Crystal  Space group  Case  Functional  Remark  Result
InF3(01-12)  -  ligand transfer F* + BCl3 → Cl* + BFCl2, which hands Cl to a top In atom (originally bonded to 6 F), 1.17 nm² cell  rev-vdW-DF2//r²SCAN+rVV10  r2SCAN+rVV10 missed its lab check on barriers; a lower path may exist; the saddle may be that of another motion  E(TS) − E(adsorbed state) 0.13 eV; ETS relative to the separated reactants -0.25 eV; energy barrier of the back reaction from an intermediate 0.87 eV; maximum energy climb along the path through desorption, from any state to a later one 0.22 eV
m-HfO2(001) with 7.6 bridging OH nm⁻², after Cl substitution of 1.9 OH nm⁻²  -  reaction OH(surface) + 1/2 Cl2(g) → Cl(surface) + 1/2 O2(g) + 1/2 H2(g), 1.05 nm² cell  rev-vdW-DF2//r²SCAN+rVV10  not checked against measurements  average reaction energy from zero to this coverage 1.54 eV
PbS  No. 225  coherent (111) twin boundary with anions at the boundary plane  LDA on r²SCAN geometries  not checked against measurements  fault energy per unit area 159 mJ/m²
the gas-phase reaction Ge(triaz)2 → Ge(triaz) + triaz  -  triaz: 1,3-diisopropyltriazenido  ωB97M(2)//PBE0-D3(BJ)  not checked against measurements  BDE_298 293.8 kJ/mol